Computed values

| crystal | space group | theory | avg. Bader vol. (Zr) [Å^3] | avg. Bader vol. (C) [Å^3] | avg. Bader vol. (N) [Å^3] |
|---|---|---|---|---|---|
| Zr4C3N | R-3m | DFT (r2SCAN) | 11.5 | 14.5 | 13.5 |